DFT results

amorphous oxide of Ga and Zn in the atomic ratio 2:1, Ga atom (bonded to 4 O; 3.63 Å from the defect) at an O vacancy (charge 0; the missing O was bonded to 2 Ga and 1 Zn; nearest metals Ga at 1.4 Å, Ga at 1.7 Å, Zn at 2.3 Å, Ga at 3.1 Å and Ga at 3.1 Å) / r²SCAN (remark: not checked against measurements; a learned potential made the glass; with the core hole its sign may differ) / initial-state ΔBE(Ga 1s) vs. the Ga mean in the defect-free film: -0.32 eV / Ga 1s binding energy shift without final-state effects, relative to the same atom in the absence of the defect: 0.19 eV
amorphous oxide of Ga and Zn in the atomic ratio 5:1, Ga atom (neighbours O at 1.87, 1.91, 1.93, 1.97 and 1.98 Å; nearest metal Ga at 2.82 Å), defect-free, quenched sample 7 / r²SCAN (remark: not checked against measurements; a learned potential made the glass) / initial-state ΔBE(Ga 1s) vs. the Ga mean in the defect-free film: 0.10 eV
a-Ga₂O₃, Ga atom (bonded to 5 O; 3.02 Å from the defect) at an O vacancy holding two H (charge 0; as two H on metals; the missing O was bonded to 3 Ga; nearest metals Ga at 1.6 Å, Ga at 2.0 Å, Ga at 2.1 Å, Ga at 3.0 Å and Ga at 3.6 Å) / r²SCAN (remark: not checked against measurements; a learned potential made the glass; with the core hole its sign may differ) / initial-state ΔBE(Ga 1s) vs. the Ga mean in the defect-free film: -0.25 eV / Ga 1s binding energy shift without final-state effects, relative to the same atom in the absence of the defect: -0.10 eV
amorphous 4:1:1 indium-gallium-zinc oxide, Ga atom (bonded to 4 O; 2.56 Å from the defect) at an O vacancy (charge 0; the missing O was bonded to 2 In and 1 Ga; nearest metals In at 1.3 Å, In at 1.9 Å, Ga at 2.6 Å, Zn at 3.1 Å and In at 3.9 Å) / r²SCAN (remark: not checked against measurements; a learned potential made the glass; with the core hole its sign may differ) / initial-state ΔBE(Ga 1s) vs. the Ga mean in the defect-free film: 0.21 eV / Ga 1s binding energy shift without final-state effects, relative to the same atom in the absence of the defect: 0.49 eV
amorphous oxide of In and Ga in the atomic ratio 1:2, Ga atom (bonded to 5 O; to 4 O without the defect; 3.86 Å from the defect) at an O vacancy holding one H (charge +1; as H on metal; the missing O was bonded to 3 Ga; nearest metals Ga at 1.7 Å, Ga at 1.9 Å, Ga at 2.2 Å, In at 3.2 Å and Ga at 3.7 Å) / r²SCAN (remark: not checked against measurements; a learned potential made the glass; includes a lasting rearrangement of the glass; without the cell's charged background, about 0.2 eV higher per unit of positive charge; with the core hole its sign may differ) / initial-state ΔBE(Ga 1s) vs. the Ga mean in the defect-free film: 0.47 eV / Ga 1s binding energy shift without final-state effects, relative to the same atom in the absence of the defect: -0.04 eV
amorphous 2:3:1 indium-gallium-zinc oxide, Ga atom (bonded to 4 O; 3.51 Å from the defect) at interstitial H (charge -1; as a hydroxyl; nearest metals Zn at 2.3 Å, Zn at 2.4 Å, Ga at 2.5 Å, Ga at 2.6 Å and Zn at 2.7 Å) / r²SCAN (remark: not checked against measurements; a learned potential made the glass; metals trap two of the electrons, and in HSE06 such forms are almost never as stable as charge +1; without the cell's charged background, about 0.2 eV higher per unit of positive charge; with the core hole its sign may differ) / initial-state ΔBE(Ga 1s) vs. the Ga mean in the defect-free film: -0.17 eV / Ga 1s binding energy shift without final-state effects, relative to the same atom in the absence of the defect: -0.02 eV
amorphous In-Ga oxide (In:Ga = 1:5), Ga atom (bonded to 4 O; 3.74 Å from the defect) at an O vacancy holding two H (charge +2; as one H on metal and a hydroxyl; the missing O was bonded to 3 Ga; nearest metals Ga at 1.9 Å, Ga at 1.9 Å, Ga at 3.1 Å, Ga at 3.8 Å and Ga at 3.9 Å) / r²SCAN (remark: not checked against measurements; a learned potential made the glass; without the cell's charged background, about 0.2 eV higher per unit of positive charge; with the core hole its sign may differ) / initial-state ΔBE(Ga 1s) vs. the Ga mean in the defect-free film: 0.24 eV / Ga 1s binding energy shift without final-state effects, relative to the same atom in the absence of the defect: 0.28 eV